DFT results

According to r2SCAN+rVV10, CsKCdPb (P21/m) has a density of 4.91 g/cm³ and a cohesive energy of 1.79 eV/atom.